{"compound": "PuNF", "space_group": "P4/nmm", "method": "r²SCAN", "magnetic moment per atom [Bohr magnetons per atom]": 1.33}
{"compound": "Cd2Au4La", "space_group": "I4/mmm", "system": "197Au Mössbauer spectrum", "method": "r²SCAN", "Mössbauer quadrupole splitting of gold [mm/s]": 1.08, "Vzz(Au) [×10²¹ V/m²]": 10.2, "EFG asymmetry (Au)": 0.03}
{"compound": "NaCsSe", "space_group": "P4/nmm", "system": "electrons", "method": "HSE06+SOC", "S at carrier concentration 1e+18 cm⁻³ and T = 600 K [μV K⁻¹]": -410, "S at carrier concentration 1e+19 cm⁻³ and T = 600 K [μV K⁻¹]": -219, "S at carrier concentration 1e+20 cm⁻³ and T = 600 K [μV K⁻¹]": -78}
{"compound": "SnHgTlKTe4", "space_group": "I222", "method": "r²SCAN+rVV10", "√⟨u_a²⟩ of Te at 298 K [Å]": 0.134, "b-axis RMS displacement of Te at 298 K [Å]": 0.127, "root mean square atomic displacement (Te, ∥ c, 298 K) [Å]": 0.126}
{"compound": "AuCu3Ge", "space_group": "Cmcm", "system": "197Au Mössbauer spectrum", "method": "r²SCAN", "Mössbauer quadrupole splitting of gold [mm/s]": 1.08, "Vzz(Au) [×10²¹ V/m²]": 9.00, "EFG asymmetry (Au)": 0.92}
{"compound": "InAuCa4", "space_group": "C2/c", "system": "197Au Mössbauer spectrum", "method": "r²SCAN", "Mössbauer quadrupole splitting of gold [mm/s]": 1.85, "Vzz(Au) [×10²¹ V/m²]": 17.1, "EFG asymmetry (Au)": 0.33}
{"compound": "amorphous TiO2", "system": "Co on Ti's site, mean over sites", "method": "HSE06", "remark": "this method failed its lab check; a learned potential made the glass", "double acceptor level (−1/−2) above Ev [eV]": 2.22, "double acceptor level (−1/−2) below Ec [eV]": 2.02}
{"compound": "sodium aurate", "space_group": "Cmcm", "method": "r²SCAN", "magnitude of CQ(Au) [MHz]": 104, "highest zero-field quadrupole resonance frequency of the Au nuclei [MHz]": 55.9}